Calculated properties

Crystal; System; Method; Remark; Result
amorphous InGaZnO4 surface with 6.9 OH groups per square nanometer; reaction O-H* + AlEt3 → O-AlEt2* + C2H6 (first ligand exchange), 1.16 nm² cell; r²SCAN+rVV10; "one patch of a glass that a learned potential made; charges from the smooth valence density"; "transition-state Bader charge of the reacting hydrogen atom 0.45 e; transition-state Bader charge of the reacting aluminum atom 2.33 e; transition-state Bader charge of the reacting carbon atom -0.54 e"
hydroxylated monoclinic-phase HfO2 (-111), OH site density 2.3 per nm² terminal plus 2.3 per nm² bridging; reaction O-H* + Ga(NMe2)3 → O-Ga(NMe2)2* + HNMe2 (first ligand exchange), 1.31 nm² cell; r²SCAN+rVV10; "the reference surface relaxed to a lower form; the surface rearranged as it relaxed"; "transition-state Bader charge of the reacting H atom 0.57 e; transition-state Bader charge of the reacting Ga atom 1.76 e; transition-state Bader charge of the reacting N atom -1.20 e"
β-Si3N4(0001) with 6.0 NH2 and 6.0 NH per nm²; "reaction N-H* + N-Sn(NMe2)3* → (N)2Sn(NMe2)2* + HNMe2 (later ligand exchange; following N-H* + Sn(NMe2)4 → N-Sn(NMe2)3* + HNMe2; the grafted Sn is bonded to one NH of the surface), 1.50 nm² cell"; r²SCAN+rVV10; charges from the smooth valence density; "transition-state Bader charge of the reacting hydrogen atom 0.49 e; transition-state Bader charge of the reacting tin atom 2.12 e"